Calculated properties

Compound; Space group; System; Theory; Remark; Result
4H-SiC; -; H–Si complex (H(i)–Si(C)), 4H polytype, charge 0, spin 1/2, on the hexagonal site of C, about Cs symmetry, nucleus: Si with 1 H at 1.84 Å, 3 C at 1.87 to 1.88 Å and 1 Si at 2.18 Å, 1.84 Å from the atom with the most spin; PBEsol on HSE06 geometries; this charge is never the stable one; net spin within the atom's Voronoi cell 0.086 electrons
clean Cu(111); -; ordered monolayer of the carboxylic acid C7H5F9O2 (R-COOH → RCOO* + ½ H2, R = 1H,1H,2H,2H-perfluorohexyl), packing density 3.04 molecules/nm², 1 per supercell; rev-vdW-DF2; -; "tail gauche bond count 0 per cell; avg. no. of bonds to substrate 2 per molecule; bond length ⟨r(O_mol–Cu_surf)⟩ 2.00 angstrom"
the gas-phase protolysis In(CH3)3 + HI → In(CH3)2I + CH4; -; -; transition-state theory with Eckart tunneling on PBE0-D3(BJ)//ωB97X-D3(BJ); the same calculation in ωB97M-V missed its lab check on rates; "log₁₀ of the rate coefficient in cm³ molecule⁻¹ s⁻¹ at 100 °C in the high-pressure limit -13.7; log₁₀ of the rate coefficient in cm³ molecule⁻¹ s⁻¹ at 200 °C in the high-pressure limit -13.7; log₁₀ of the rate coefficient in cm³ molecule⁻¹ s⁻¹ at 300 °C in the high-pressure limit -13.6; log₁₀ of the rate coefficient in cm³ molecule⁻¹ s⁻¹ at 400 °C in the high-pressure limit -13.6"
Ru(0001)-p(2×2)-O (θ = 1/4, hcp sites); -; I atom (bonded to Hf, and to Ru of the surface) of intact adsorbed HfI4, coverage 0.99 × 10¹⁴ cm⁻²; r2SCAN+rVV10; "partly dissociated, with a bond stretched by over 18%; a bond of the surface opens"; "d_I-Hf 2.85 angstrom; I–Ru(surf) bond length 2.75 angstrom; height above the topmost non-hydrogen atom of the adsorbate-free surface 1.6 angstrom"
monoclinic RhZn13; C2/m; DFT structure at the r2SCAN level, a axis longest and c shortest; HSE06 + Boltzmann transport with a constant mean free path; not checked against measurements; "transverse orbital magnetoresistance Δρ/ρ at Bλ = 100 T nm (averaged over three axes) 2.9 %; transverse orbital magnetoresistance Δρ/ρ at Bλ = 1000 T nm (averaged over three axes) 53 %; longitudinal orbital magnetoresistance Δρ/ρ at Bℓ = 100 T nm, averaged over three axes 1.3 %; longitudinal orbital magnetoresistance Δρ/ρ at Bℓ = 1000 T nm, averaged over three axes 23 %"
gas-phase dissociative electron attachment e⁻ + InH2(NEtMe) → InH2⁻ + NEtMe; -; -; r2SCAN-D4//ωB97X-D3(BJ); not checked against measurements; reaction threshold energy from thermochemistry at 0 K 1.13 eV
bare Si(100), with buckled dimers (p(2×2)); -; "surface Si atom (bonded to H and 3 Si; 0.5 Å below the adsorbate-free surface's top heavy atom) beside reacted B2H6 (rearranged), coverage 0.85 per nm²"; r2SCAN ΔSCF on r2SCAN+rVV10 geometries; "its lab check passed, but had no case like this; other products may be lower"; "Si 2p3/2 binding energy (referenced to the vacuum level of the adsorbate-free surface, calibrated to one measured line) 104.87 eV; ΔEB(Si 2p3/2) relative to the substrate line 0.63 eV; ΔBE_initial(Si 2p3/2) vs. substrate peak 0.48 eV; Si 2p3/2 final-state shift vs. the substrate line 0.15 eV"
c-BP; -; Mo substitutional on B (MoB); G₀W₀@r2SCAN + r2SCAN relaxation energies; "less sure for a partly filled d or f shell; not converged with the cell's size; not checked against measurements"; ε(0/−) − Ev 1.61 eV
elementary reaction Ta(NH2)I2* + H* → Ta(NH2)I* + HI* on ε-TaN(10-11) with N termination; -; -; harmonic transition-state theory on r2SCAN+rVV10//rev-vdW-DF2; "the same calculation in rev-vdW-DF2 missed its lab check on barriers; a much lower path may exist; no saddle, and the path may rise further"; "log10(kf/s⁻¹) at 200 °C, per site at unit coverages -18.5; log10(kf/s⁻¹) at 300 °C, per site at unit coverages -13.0; log10(kf/s⁻¹) at 400 °C, per site at unit coverages -9.1; log₁₀(k_−1/s⁻¹), reverse step, per site with θ = 1 for each reacting adsorbate, T = 300 °C 4.7"
bare wurtzite ZnO(10-10); -; ordered monolayer of the thiol C4H10S (R-SH → RS* + H*, R = butyl, H* on a surface anion), packing density 2.98 molecules/nm², 1 per supercell; optB88-vdW on rev-vdW-DF2 geometries; "this kind of calculation missed its lab check; such changes were mostly too negative"; work function change upon coating (vacuum level shift, no band bending) -1.51 eV
a-In–Ga–Zn–O with cation ratio In:Ga:Zn = 2:3:1; -; O atom (of those within 4 Å) whose 1s level changes most at an O vacancy holding one H (charge +1); r2SCAN meta-GGA; "such values missed their lab check; a learned potential made the glass; some sites include a lasting rearrangement of the glass"; "¹⁷O C_Q magnitude (mean of 6 sites) 5.37 MHz; min abs(C_Q) of ¹⁷O over 6 sites 4.77 MHz; greatest magnitude of C_Q = e²qQ/h for ¹⁷O among 6 sites 5.87 MHz; 1σ spread in the magnitude of C_Q(¹⁷O) across 6 sites 0.38 MHz"
In2O3 in the amorphous state; -; "O atom (bonded to 4 In; 2.67 Å from the defect) at an O vacancy holding two H (charge +2; as one H on metal and a hydroxyl; the missing O was bonded to 4 In; nearest metals In at 1.9 Å, In at 2.2 Å, In at 2.3 Å, In at 2.5 Å and In at 3.7 Å)"; HSE06 on r2SCAN geometries; "such values missed their lab check; a learned potential made the glass"; ¹⁷O quadrupole coupling constant (C_Q) 3.40 MHz
Zr⁺ production in the gas phase through e⁻ + ZrI → Zr⁺ + I + 2e⁻; -; -; B2GP-PLYP-D3(BJ)//ωB97X-D3(BJ); "not checked against measurements; includes a large, rough spin-orbit shift; a ground state's spin is unsure; an atom's spin-orbit lowering may be too small"; reaction threshold energy from thermochemistry at 0 K 9.84 eV
methylated a-SiO2 slab modeling SiOCH, bearing 2.8 Si-CH3 groups and 1.4 OH groups per nm²; -; dicarbonyl(cyclopentadienyl)cobalt adsorbed, 1.45 nm² supercell, gas pressure 10 Pa; transition-state theory on optB88-vdW//r2SCAN+rVV10; "not checked against measurements; one patch of a glass that a learned potential made; the slab may have a lower form"; lg θeq for molecular adsorption at 250 °C, with no reactions considered -5.4
amorphous Ga-Zn oxide (Ga:Zn = 1:5); -; "O atom (neighbours Zn at 1.83 Å (which has 3 O), Zn at 2.00 Å (4 O), Zn at 2.01 Å (4 O), Zn at 2.18 Å (4 O); 2.49 Å from the defect) at an O vacancy (charge +1; the missing O was bonded to 4 Zn; nearest metals Zn at 2.0 Å, Zn at 2.0 Å, Zn at 2.1 Å, Zn at 2.2 Å and Zn at 2.8 Å)"; HSE06 on r2SCAN geometries; "a learned potential made the glass; it may ionize in a larger cell; this form is never the stable one in HSE06"; "l = 0 component of the spin population in the atom's PAW augmentation sphere 0.006 electrons; p component of the local spin magnetization in the PAW sphere 0.026 electrons"
clean Co(0001); -; ordered monolayer of the thiol C11H24OS (R-SH → RS* + ½ H2, R = 11-hydroxyundecyl), packing density 5.44 molecules/nm², 2 per supercell; r2SCAN+rVV10 on rev-vdW-DF2 geometries; "not checked against measurements; uncertain by about 0.2 μB"; adsorption-induced change in the spin magnetic moment of the ferromagnetic slab 0.0 μB per molecule
gas-phase reaction [BeF2]2 → 2 BeF2; -; -; PBE0-D3(BJ); not checked against measurements; "reaction enthalpy for dissociation at 298 K 150.2 kJ/mol; entropy change of the reaction at 298 K and 1 bar 141 J/(mol K)"
amorphous In-Ga oxide (In:Ga = 3:1); -; "H atom (neighbours Ga at 1.59 Å (which has 3 O); nearest O at 2.67 and 2.70 Å) at an O vacancy holding one H (charge +1; as H on metal; the missing O was bonded to 3 In and 1 Ga; nearest metals Ga at 1.8 Å, In at 2.3 Å, In at 2.4 Å, In at 2.8 Å and In at 3.7 Å)"; HSE06 on r2SCAN geometries; "such values missed their lab check, which had only other elements; a learned potential made the glass"; "²H quadrupole coupling C_Q (eQV_zz/h) 0.074 MHz; electric-field-gradient (EFG) asymmetry η 0.04"
Y-doped wurtzite ZnO with Y on 8.33% of cation sites and charge-compensating vacancies on 4.17% of cation sites; -; zero external stress, random alloy modelled by one Zn42Y4O48 SQS, no domain walls; DFT-LDA; not checked against measurements; "C11 155 GPa; C12 99 GPa; C13 94 GPa; C33 195 GPa; C44 34 GPa"
the gas-phase dissociative ionization e⁻ + Ge(O)Me2 → GeMe2⁺ + O + 2 e⁻; -; -; B2GP-PLYP-D3(BJ)//ωB97X-D3(BJ); not checked against measurements; reaction threshold energy from thermochemistry at 0 K 12.64 eV
HBr-mediated Zr–O bond scission in the ZrO2 model cluster Zr(OH)3-OZr(OH)3 in water; -; with 3 extra waters treated explicitly, 1 mol L⁻¹ preassembled etchant, metal first coordinates the incoming group; ωB97M-V/SMD//B3LYP-D4; "this method missed its lab check; the change with temperature is unreliable; the metal has fewer neighbors than in many solids, so may react far more easily than its film; the metal may hold too few waters; ωB97M-V's barriers on metals are below measured ones; forms with a further bridge, which can be much lower, were left out"; "ΔG‡ at 80 °C (maximum rise in G from the reactants or any prior minimum) 55.0 kJ/mol; log10(k_Eyring/s⁻¹) per bond at 80 °C with 1 mol/L pre-associated etchant 4.7"
the reaction RhO(Me-amd)* → Rh(Me-amd)* + O* on Rh(111); -; Me-amd: N,N'-dimethylacetamidinate; optB88-vdW//rev-vdW-DF2; the same calculation in rev-vdW-DF2 missed its lab check; Ea from the adsorbed reactant 0.34 eV
gas-phase electron-impact dissociative ionization Ir(OH)2 + e⁻ → OH⁺ + Ir(OH) + 2e⁻; -; -; r2SCAN-D4//ωB97X-D3(BJ); "not checked against measurements; a ground state's spin is unsure"; reaction threshold energy from thermochemistry at 0 K 17.12 eV
perovskite polymorph of NdAlO3; -; SG R-3c, σij = 0, pseudocubic a ≤ b ≤ c; DFT-LDA; "the same calculation in PBEsol on the r2SCAN+rVV10 structure missed its lab check; functionals give different space groups"; "a-axis high-frequency permittivity ε∞ 4.57; ion-clamped dielectric constant along b 4.57; ε∞ along c 4.57"
a free-standing (001) film of 6 cation layers cut from polar orthorhombic (Pca21) Hf0.5Zr0.5O2; -; polar axis c, Hf and Zr in alternate planes, 1×2 cell, with 3 × (OH⁻ added on the positive face and H⁺ added on the negative face) per 53 Å² cell; r2SCAN+rVV10; not checked against measurements; "relative polar displacement (film center/bulk, along P_bulk) 163 %; absolute in-plane polar displacement of the cations with respect to the anions at mid-film 0.042 angstrom; polar displacement Δz (cation minus anion) in the central layers of the slab, toward the positive surface 0.472 angstrom"
amorphous InGaZnO4 of low density (4.75 g/cm³); -; "O atom (bonded to 2 In and 1 Ga; 3.22 Å from the defect) at interstitial H (charge +1; as a hydroxyl; nearest metals Ga at 2.5 Å, Ga at 2.5 Å, Zn at 2.6 Å, In at 2.9 Å and In at 3.2 Å)"; r2SCAN meta-GGA; "such values missed their lab check; a learned potential made the glass; the structure isn't a minimum in HSE06"; "¹⁷O quadrupole coupling constant (C_Q) 5.17 MHz; electric-field-gradient (EFG) asymmetry η 0.71"
Al-terminated L12 Al3Sc(100) with 15.7 O atoms per nm², deposited at random and annealed; -; mean of 2 samples, 134 Å² surface cell; LAK + Boltzmann transport; the same calculation in r2SCAN missed its lab check on pure metals; "1 − p, with p the Fuchs specularity parameter (0 for specular reflection) 0.601; excess resistivity × film thickness per surface, thick-film limit 16.15 μΩ cm nm"
Ag + I system (two neutral atoms in free space); -; for the lowest state found, signed by the polarity of the iodine end; scalar-relativistic r2SCAN; -; "dipole moment at R = 0.35 Å -2.98 D; dipole moment at R = 0.4 Å -3.37 D; dipole moment at R = 0.45 Å -3.69 D; dipole moment at R = 0.5 Å -0.28 D; dipole moment at R = 0.6 Å -0.25 D; dipole moment at R = 0.7 Å 0.71 D"
vacuum-separated HfO2 (100) slab containing 6 cation planes and constructed from the nonpolar orthorhombic structure (space group Pbcn); -; 1 adsorbed H2O per face per 30 Å² surface unit cell, indices based on a 4.9 × 5.7 × 5.2 Å unit cell; HSE06 on r2SCAN+rVV10 geometries; "not checked against measurements; sensitive to the arrangement of H; the k-mesh can miss a band edge"; electron affinity measured from the bulk EC to the mean of the two surface vacuum levels 1.81 eV
VO(OH)⁻ + OH dissociation channel of gas-phase VO(OH)2⁻; -; -; ωB97M-V//ωB97X-D3(BJ); not checked against measurements; energy change on dissociation at 0 K 4.72 eV
holes self-trapped as a peroxide in the +2 charge state in amorphous indium gallium oxide (In:Ga atomic ratio 1:5); -; on atoms within a few Å of an O site at the top of the valence band, originally bonded to Ga at 1.77 Å, Ga at 1.79 Å, Fermi level at the conduction band minimum, against the perfect film; r2SCAN meta-GGA; "a learned potential made the glass; not checked against measurements, and a related check on crystals missed; one site in one model; the holes would rather be in the valence band"; E_f (q = +2) 3.97 eV
wurtzite-structure GaN containing 12.5 at.% magnesium and 12.5 at.% zirconium relative to total cations; -; 0 GPa, one Ga36Mg6Zr6N48 quasirandom supercell, spatially uniform +P to −P switching through P6_3/mmc; HSE06 on r2SCAN+rVV10 geometries; not checked against measurements; transition-state energy for polarization switching, relative to the initial polar state 278.0 meV per formula unit